DFT (r2SCAN) run on cubic Cu (Fm-3m), pair of substitutional nickel (replacing copper) and interstitial nitrogen atoms, 108-site supercell, pair separation 1.80 Å, 4 common host neighbors, N coordinated by 5 Cu finished: magnetic moment of Ni = 0.00 μB, magnetic moment of N = 0.00 μB
r2SCAN-D4//ωB97X-D3(BJ) run on bimolecular gas-phase exchange Al(CH3)2Cl + SiH2I2 → Al(CH3)ClI + SiH2ICH3 (remark: not checked against measurements) finished: reaction enthalpy at 298 K = -72.9 kJ/mol
DD-r2SCAN run on hexagonal La2O3 (P-3m1), Co on the La site (Co_{La}), spin magnetic moments of 4 and 3 μB in charge states 0 and -1, respectively (remark: the host also self-traps holes; from an extrapolated curve; such barriers missed their lab check, and real ones can be far lower) finished: classical capture barrier from the configuration-coordinate curves (hole capture at charge -1) = 0.28 eV
DFT (r2SCAN) run on a-InGaZnO (In:Ga:Zn = 2:1:2), In atom (bonded to 6 O; 2.76 Å from the defect) at interstitial H (charge -1; as a hydroxyl; nearest metals In at 2.6 Å, Zn at 2.6 Å, Zn at 2.6 Å, In at 2.7 Å and In at 2.8 Å) (remark: not checked against measurements; a learned potential made the glass; it may ionize in a larger cell; metals trap two of the electrons, and in HSE06 such forms are almost never as stable as charge +1; without the cell's charged background, about 0.2 eV higher per unit of positive charge; with the core hole its sign may differ) finished: initial-state In 1s binding-energy shift (relative to its element's mean in the defect-free film) = 0.37 eV, initial-state In 1s binding-energy shift (relative to the same atom without the defect) = -0.05 eV
DFT (PBEsol) run on zinc-blende AlP (F-43m), Ru on the Al site (Ru_{Al}), q = +1 finished: on-site force constant of Ru (in any direction) = 18.3 eV/Å²
harmonic transition-state theory on r2SCAN+rVV10//rev-vdW-DF2 run on reaction Ru(MeCp)2* → Ru(cyclo[C(CH2)CHCHCHCH])(MeCp)* + H* on Ru(0001) precovered with 10.1 H per nm², supercell area of 1.59 nm² (remark: the same calculation in rev-vdW-DF2 missed its lab check on clean surfaces' barriers; the search may have missed a lower arrangement of the layer; any barrier to entering the layer is left out; may be too fast, as any rise to the separated fragments isn't counted) finished: log10 of the reaction probability per collision from the gas (300 °C, if the layer doesn't block it) = 0.0
optB88-vdW//rev-vdW-DF2 run on H loss from adsorbed Si3H8 to give SiH3SiHSiH3* and H* on the Co/Si termination of CoSi(100) after preadsorption of 4.3 PF3/nm², supercell area of 1.17 nm² (remark: the same calculation in rev-vdW-DF2 missed its lab check on clean surfaces' barriers; an adsorbate has partly split; further bonds break past the saddle) finished: reverse activation barrier from the separately adsorbed products = 1.04 eV
rev-vdW-DF2 run on adsorbate-free W(110) surface, ordered monolayer of the alcohol C10H5F17O (R-OH → RO* + ½ H2, R = 1H,1H,2H,2H-perfluorodecyl), areal density 2.83 nm⁻², 1-molecule supercell (remark: this kind of calculation missed its lab check) finished: monolayer thickness (from the uncoated surface's top atom to the molecules', not counting H) = 11.8 Å
transition-state theory with Eckart tunneling on r2SCAN-D4//ωB97X-D3(BJ) run on gas-phase ligand exchange Ti(CH3)2Cp2 + AlH3 → TiH(CH3)2Cp + AlH2Cp (remark: not checked against measurements) finished: log10 of the rate constant in cm³ molecule⁻¹ s⁻¹ (100 °C, high-pressure limit) = -19.5, log10 of the rate constant in cm³ molecule⁻¹ s⁻¹ (200 °C, high-pressure limit) = -18.3, log10 of the rate constant in cm³ molecule⁻¹ s⁻¹ (300 °C, high-pressure limit) = -17.5, log10 of the rate constant in cm³ molecule⁻¹ s⁻¹ (400 °C, high-pressure limit) = -16.9
DFT (r2SCAN) run on amorphous ternary oxide containing gallium and zinc in a mole ratio of 2 to 1, Ga atom (bonded to 4 O; 2.71 Å from the defect) at interstitial H (charge -1; as H on metal; nearest metals Ga at 1.6 Å, Ga at 2.7 Å, Zn at 3.0 Å, Zn at 3.0 Å and Ga at 3.1 Å) (remark: such values missed their lab check; a learned potential made the glass; usually not the lowest form at this charge; the sign means little, as η is near 1) finished: quadrupole coupling C_Q of ⁷¹Ga = 16.3 MHz, field-gradient asymmetry η = 0.95
DFT (r2SCAN) run on amorphous In-Ga-Zn oxide (In:Ga:Zn = 1:4:1), H atom (neighbours Zn at 1.62 Å (which has 3 O), Ga at 1.68 Å (4 O); nearest O at 2.56 and 2.56 Å) at an O vacancy holding one H (charge +1; as H on metal; the missing O was bonded to 2 Ga and 1 Zn; nearest metals Zn at 1.6 Å, Ga at 1.7 Å, Ga at 3.1 Å, Ga at 3.1 Å and Ga at 3.3 Å) (remark: such values missed their lab check, which had only other elements; a learned potential made the glass) finished: quadrupole coupling C_Q of ²H = 0.110 MHz, field-gradient asymmetry η = 0.02
HSE06 on r2SCAN geometries run on amorphous In-Zn oxide (In:Zn = 2:1), O atom (bonded to 4 In; 2.67 Å from the defect) at an O vacancy holding one H (charge -1; as H on metal; the missing O was bonded to 3 In and 1 Zn; nearest metals In at 1.9 Å, In at 2.1 Å, In at 2.6 Å, Zn at 2.7 Å and In at 2.9 Å) (remark: such values missed their lab check; a learned potential made the glass; it may ionize in a larger cell; metals trap two of the electrons, and in HSE06 such forms are almost never as stable as charge +1) finished: quadrupole coupling C_Q of ¹⁷O = -1.51 MHz
HSE06 on r2SCAN+rVV10 geometries run on antipolar o-Hf0.5Zr0.5O2 (Pbca) with 12.5% of cation sites occupied by La and 6.25% by Mo, fully relaxed Hf13Zr13La4Mo2O64 supercell, one special quasi-random structure (remark: not checked against measurements) finished: energy relative to the polar Pca21 phase = 14.7 meV per formula unit
DFT (r2SCAN) run on amorphous ternary oxide containing gallium and zinc in a mole ratio of 5 to 1, O atom (bonded to 3 Ga; 2.99 Å from the defect) at an O vacancy holding one H (charge -1; as H on metal; the missing O was bonded to 3 Ga; nearest metals Ga at 1.5 Å, Ga at 1.5 Å, Ga at 1.8 Å, Ga at 3.3 Å and Ga at 3.5 Å) (remark: not checked against measurements; a learned potential made the glass; metals trap two of the electrons; without the cell's charged background, about 0.2 eV higher per unit of positive charge; with the core hole its sign may differ) finished: initial-state O 1s binding-energy shift (relative to its element's mean in the defect-free film) = -0.31 eV, initial-state O 1s binding-energy shift (relative to the same atom without the defect) = -0.30 eV
RPBE on rescaled rev-vdW-DF2 geometries run on H_Al in γ-TiAl(110) (Al termination, depth 5.5 Å), indices of the four-atom cell, H sits at the side of the vacancy, whose formation is included (remark: the same calculation in rev-vdW-DF2 missed its lab check on pure metals) finished: substitution energy (H taken from gaseous ½ H2, Al returned to solid Al) = 2.11 eV
r2SCAN+rVV10 run on bare rhodium (111) substrate, band of the rock of CH3 bonded to C (mixed with the wag of CH2 bonded to C and Zn; the 2nd highest in wavenumber of 4 such; one mode per cell) at the reacting site after the step ZnEt2 → ZnEt* + Et*, 1.0 nm² surface cell (remark: the product may have lower forms) finished: share of the named motion in the band = 49 %